compound, symmetry, functional, HSE06 thermoelastic relaxation strength Δ at 300 K [parts per thousand]
MgAl10GeN12, P-42m, derived from first-order quasi-harmonic phonons in HSE06 (with r2SCAN's k-mesh correction), 2.41